Computed values

compound & space group & system & method & Seebeck coefficient at 600 K (doping 1e+18 per cm³) [μV/K] & Seebeck coefficient at 600 K (doping 1e+19 per cm³) [μV/K] & Seebeck coefficient at 600 K (doping 1e+20 per cm³) [μV/K] \\
\hline
Ga₂YBO₆ & C2/c, monoclinic & CB electrons & r2SCAN + spin-orbit coupling & -487 & -291 & -120 \\